Formula & Space group & System & Functional & Remark & Defect formation energy [eV] \\
\hline
ScYSb$_2$ & #164 & neutral antimony self-interstitial, relative to the pure elements, supercell of 36 atoms & HSE06 & doubtful: it includes the strain energy of another functional's geometry & 2.61 \\